{"formula": "Y3BePS4", "sg": "P-43m", "xc": "PET-MAD-S 1.6 (machine-learned potential)", "cell volume per atom [A^3/atom]": 22.7}
{"formula": "AlRuLa2O6", "sg": "C2/m", "xc": "DFT-PBE", "electronic density of states near the Fermi level (within about 0.2 eV) [states/eV per atom]": 0.460, "near-E_F spin polarization [%]": -93.54, "maximum spin magnetic moment on a single atom [μ_B]": 0.716}
{"formula": "MnFe2Ni9", "sg": "P4/mmm", "case": "+1.5% biaxial strain in the (001) plane", "xc": "DFT-PBEsol", "magnetic moment [μB/atom]": 1.21}
{"formula": "Sn2AgAu", "sg": "P3m1", "xc": "optB88-vdW", "remark": "doubtful: it includes the strain energy of another functional's geometry", "formation energy from the elements [eV per atom]": -0.08}
{"formula": "In2Ga2P3As", "sg": "Cm", "xc": "DFT-PBEsol", "formation energy from the elements [eV per atom]": -0.27}
{"formula": "Pb2MgS2Se", "sg": "Imm2", "xc": "PET-OMat-S (machine-learned potential)", "formation energy from the elements [eV per atom]": -0.76}
{"formula": "CoTiSi", "sg": "P-62m", "case": "(0001) in-plane biaxial strain of -0.5%", "xc": "SevenNet-0 (machine-learned potential)", "cell volume per atom [A^3/atom]": 12.9}
{"formula": "NiPdCuFe", "sg": "Pmm2", "xc": "MACE-MPA-0 (machine-learned potential)", "polycrystalline shear modulus in the Voigt-Reuss-Hill approximation [GPa]": 70.57, "Hill-averaged Young's modulus [GPa]": 185.8, "Poisson's ratio (Hill)": 0.317, "speed of sound (longitudinal, polycrystalline) [km s⁻¹]": 5.336, "polycrystalline shear wave velocity [km s⁻¹]": 2.764, "Debye temperature derived from elastic moduli [K]": 393.9}